At the r2SCAN+rVV10 level, Sn2Se3 in P-3m1 shows a bulk modulus of 38 GPa.
At the r2SCAN level, SrYPd₄In₂ intermetallic in P6̄m2 shows a bulk modulus of 72 GPa.
At the r2SCAN level, Mg5Au6Ga in Immm shows a bulk modulus of 96 GPa.
At the r2SCAN level, Tb3Si2S8I in C2/c shows a bulk modulus of 59 GPa.
According to r2SCAN, Y₃RhIr₂In₂Sn in Amm2 has a bulk modulus of 118 GPa.
At the r2SCAN level, chromium nickel antimonide (CrNi₅Sb) in P4/mmm shows a bulk modulus of 168 GPa.
At the r2SCAN level, CaYZn₁₀ intermetallic in Pmmm shows a bulk modulus of 82 GPa.
At the r2SCAN level, Zr₃Fe₈Ir intermetallic in R3m shows a bulk modulus of 158 GPa.
At the r2SCAN level, Y6AsP2Se3 in C2/m shows a bulk modulus of 84 GPa.
According to r2SCAN, MnPt5Ge in P4/mmm has a bulk modulus of 211 GPa.
According to r2SCAN, SrPd₄CuSn₂ intermetallic in R3̄m has a bulk modulus of 82 GPa.
At the r2SCAN+rVV10 level, rubidium copper vanadium sulfide (Rb₂CuVS₄) in Fddd shows a bulk modulus of 25 GPa.
At the r2SCAN level, lanthanum rhodium germanide (La₂Rh₃Ge) in R3̄m shows a bulk modulus of 128 GPa.
According to r2SCAN, hafnium zirconium iron germanide (HfZrFeGe₂) in C2/m has a bulk modulus of 141 GPa.
According to r2SCAN+rVV10, calcium tin telluride (CaSn₂Te₄) in Cmcm has a bulk modulus of 39 GPa.
According to r2SCAN+rVV10, CuSbAs₂ in I4̄2d has a bulk modulus of 70 GPa.
At the r2SCAN level, Zr₂Ni₉Ga intermetallic in P4/mmm shows a bulk modulus of 192 GPa.
At the r2SCAN level, Cu₂MnSnSe₂S₂ in C2 shows a bulk modulus of 66 GPa.
At the r2SCAN+rVV10 level, C18H20O8P2Pb in C2 shows a bulk modulus of 21 GPa.
At the r2SCAN+U level, magnesium cobalt vanadium oxide (MgCo₂V₂O₈) in C2/m shows a bulk modulus of 134 GPa.
At the r2SCAN level, scandium hafnium phosphide (ScHfP₂) in I4₁/amd shows a bulk modulus of 127 GPa.
At the r2SCAN+rVV10 level, potassium gold selenide (KAuSe₂) in P4/mbm shows a bulk modulus of 28 GPa.
At the r2SCAN+U level, NiS₃O₉ in Cc shows a bulk modulus of 30 GPa.
At the r2SCAN level, calcium magnesium gallium nitride (Ca₂MgGaN) in P4/mmm shows a bulk modulus of 61 GPa.